PBE0-D3(BJ) gives gaseous NiI (remark: spin-orbit coupling is treated only roughly) a Ni-I distance (centre to ligand) of 2.349 Å, an intrinsic atomic orbital charge on the central Ni of 0.47 e and a Bader charge on the central Ni of 0.39 e.